Calculated properties

r2SCAN-D4//ωB97X-D3(BJ) predicts that the gas-phase ion-pair formation e⁻ + ReO(NMe2) → ReO⁻ + NMe2⁺ + e⁻ (remark: not checked against measurements; a ground state's spin is unsure; the ion is taken intact, though it has a lower isomer) has an E_th (thermochemical, 0 K) of 11.11 eV.
PBE0-D3(BJ)//ωB97X-D3(BJ) gives the gas-phase dissociative ionization e⁻ + LaCl2(NEtMe) → LaCl(NEtMe)⁺ + Cl + 2 e⁻ (remark: not checked against measurements) an E_th (thermochemical, 0 K) of 10.43 eV.
PBE0-D3(BJ)//ωB97X-D3(BJ) predicts that the electron-attachment-induced cleavage of vapor-phase HfO2 into neutral HfO and the atomic oxygen anion (remark: not checked against measurements) has an E_th (thermochemical, 0 K) of 4.08 eV.
PBE0-D3(BJ)//ωB97X-D3(BJ) gives the gas-phase dissociative electron attachment e⁻ + B(CH2SiMe3)Cl2 → B(CH2SiMe3)Cl⁻ + Cl (remark: not checked against measurements) an E_th (thermochemical, 0 K) of 4.68 eV.
r2SCAN-D4//ωB97X-D3(BJ) predicts that the dissociative (e,2e) reaction of gas-phase AsH(NH2) leading to neutral As(NH2) and the H⁺ ion (remark: not checked against measurements; a ground state's spin is unsure) has an E_th (thermochemical, 0 K) of 16.49 eV.
B2GP-PLYP-D3(BJ)//ωB97X-D3(BJ) predicts that dissociative electron attachment to gas-phase NbCl5(PH3) yielding NbCl4(PH3)⁻ + Cl (remark: not checked against measurements) has an E_th (thermochemical, 0 K) of 0.63 eV.
PBE0-D3(BJ)//ωB97X-D3(BJ) predicts that the gas-phase dissociative ionization e⁻ + VO(OiPr)3 → VO(OiPr)2⁺ + OiPr + 2 e⁻ (remark: not checked against measurements) has an E_th (thermochemical, 0 K) of 11.38 eV.
B2GP-PLYP-D3(BJ)//ωB97X-D3(BJ) predicts that the gas-phase dissociative electron attachment e⁻ + Si(OH)3 → Si(OH)2 + OH⁻ (remark: not checked against measurements) has an E_th (thermochemical, 0 K) of 1.68 eV.
ωB97M-V//ωB97X-D3(BJ) predicts that the gas-phase dissociative electron attachment e⁻ + BH3(OMe2) → BH2(OMe2) + H⁻ (remark: not checked against measurements) has an E_th (thermochemical, 0 K) of 3.64 eV.
CCSD(T)//ωB97X-D3(BJ) predicts that the gas-phase ion-pair formation e⁻ + GeMe(NH2) → GeMe⁺ + NH2⁻ + e⁻ (remark: not checked against measurements) has an E_th (thermochemical, 0 K) of 10.09 eV.
r2SCAN-D4//ωB97X-D3(BJ) gives the gas-phase ion-pair formation e⁻ + SiH2(NEt2) → SiH(NEt2)⁺ + H⁻ + e⁻ (remark: not checked against measurements) an E_th (thermochemical, 0 K) of 9.20 eV.
ωB97M-V//ωB97X-D3(BJ) predicts that the gas-phase dissociative electron attachment e⁻ + Nb(OH)4 → Nb(OH)3 + OH⁻ (remark: not checked against measurements; a ground state's spin is unsure) has an E_th (thermochemical, 0 K) of 2.69 eV.
CCSD(T)//ωB97X-D3(BJ) gives dissociative electron ionisation of isolated B(NH2)3 (products: B(NH2)2, NH2⁺, 2 e⁻) (remark: not checked against measurements) an E_th (thermochemical, 0 K) of 16.46 eV.
PBE0-D3(BJ)//ωB97X-D3(BJ) gives the gas-phase dissociative electron attachment e⁻ + CoCp(CO)(N2) → CoCp(CO)⁻ + N2 (remark: not checked against measurements; the double hybrid and the other functionals disagree; a ground state's spin is unsure) an E_th (thermochemical, 0 K) of -0.58 eV.
ωB97M-V//ωB97X-D3(BJ) predicts that the gas-phase dissociative electron attachment e⁻ + WCp2 → WCp + Cp⁻ (remark: not checked against measurements; a ground state's spin is unsure; a structure keeps a stray imaginary mode) has an E_th (thermochemical, 0 K) of 4.27 eV.
B2GP-PLYP-D3(BJ)//ωB97X-D3(BJ) gives dissociative electron attachment to gas-phase La(NH2) giving NH2⁻ and La (remark: not checked against measurements; spin-contaminated; an atom's spin-orbit lowering may be too small) an E_th (thermochemical, 0 K) of 3.45 eV.
ωB97M-V//ωB97X-D3(BJ) gives the gas-phase dissociative ionization e⁻ + AlMe2(SiMe3) → AlMe(SiMe3) + CH3⁺ + 2 e⁻ (remark: not checked against measurements) an E_th (thermochemical, 0 K) of 13.24 eV.
r2SCAN-D4//ωB97X-D3(BJ) predicts that the gas-phase dissociative electron attachment e⁻ + SeMe(NHMe) → Se(NHMe) + CH3⁻ (remark: not checked against measurements) has an E_th (thermochemical, 0 K) of 2.16 eV.
B2GP-PLYP-D3(BJ)//ωB97X-D3(BJ) predicts that the electron-attachment-induced cleavage of vapor-phase CH3CHF into neutral C2H3F and the atomic hydrogen anion (parent molecule: 1-fluoroethyl radical) (remark: not checked against measurements) has an E_th (thermochemical, 0 K) of 1.02 eV.
B2GP-PLYP-D3(BJ)//ωB97X-D3(BJ) gives the gas-phase ion-pair formation e⁻ + Ru(CO)4(thf) → Ru(CO)4⁻ + THF⁺ + e⁻ (thf: tetrahydrofuran) (remark: not checked against measurements) an E_th (thermochemical, 0 K) of 8.07 eV.
r2SCAN-D4//ωB97X-D3(BJ) predicts that the gas-phase dissociative electron attachment e⁻ + FeCl3 → FeCl2 + Cl⁻ (remark: not checked against measurements) has an E_th (thermochemical, 0 K) of -0.64 eV.
CCSD(T)//ωB97X-D3(BJ) predicts that dissociative electron capture by XeF to give Xe + F⁻ in the gas phase (remark: not checked against measurements) has an E_th (thermochemical, 0 K) of -3.22 eV.
CCSD(T)//ωB97X-D3(BJ) gives e + B(O)H → O + BH+ + 2e (dissociative ionization, gas phase) (remark: not checked against measurements) an E_th (thermochemical, 0 K) of 19.22 eV.
PBE0-D3(BJ)//ωB97X-D3(BJ) predicts that the dissociative (e,2e) reaction of gas-phase SiHFClI leading to neutral SiHClI and the F⁺ ion (remark: not checked against measurements) has an E_th (thermochemical, 0 K) of 23.63 eV.
PBE0-D3(BJ)//ωB97X-D3(BJ) predicts that the gas-phase dissociative ionization e⁻ + AsH2(NHtBu) → AsH(NHtBu) + H⁺ + 2 e⁻ (remark: not checked against measurements) has an E_th (thermochemical, 0 K) of 16.37 eV.
ωB97M-V//ωB97X-D3(BJ) gives the gas-phase dissociative electron attachment e⁻ + SO2Br → SO2 + Br⁻ (remark: not checked against measurements) an E_th (thermochemical, 0 K) of -3.33 eV.
ωB97M-V//ωB97X-D3(BJ) gives the gas-phase ion-pair formation e⁻ + Mo(CO)(PF3) → Mo(PF3)⁻ + CO⁺ + e⁻ (remark: not checked against measurements; a ground state's spin is unsure; spin-contaminated) an E_th (thermochemical, 0 K) of 14.88 eV.
B2GP-PLYP-D3(BJ)//ωB97X-D3(BJ) predicts that the polar dissociation of an isolated GeH2(CO) molecule to GeH2⁻ and CO⁺ by electron impact (remark: not checked against measurements) has an E_th (thermochemical, 0 K) of 13.73 eV.
PBE0-D3(BJ)//ωB97X-D3(BJ) gives the gas-phase electron-impact dissociative ionization e + SiOF(OH) → SiOF⁺ + OH + 2e (remark: not checked against measurements) an E_th (thermochemical, 0 K) of 15.37 eV.
B2GP-PLYP-D3(BJ)//ωB97X-D3(BJ) gives the gas-phase dissociative electron attachment e⁻ + BeMe → Be + CH3⁻ (remark: not checked against measurements) an E_th (thermochemical, 0 K) of 2.28 eV.
ωB97M-V//ωB97X-D3(BJ) gives the gas-phase dissociative electron attachment e⁻ + TiCpF3 → TiF3⁻ + Cp (remark: not checked against measurements) an E_th (thermochemical, 0 K) of 1.92 eV.
ωB97M-V//ωB97X-D3(BJ) gives the gas-phase dissociative electron attachment e⁻ + MnO2 → MnO⁻ + O (remark: not checked against measurements; unsure, as CCSD(T) disagrees) an E_th (thermochemical, 0 K) of 2.38 eV.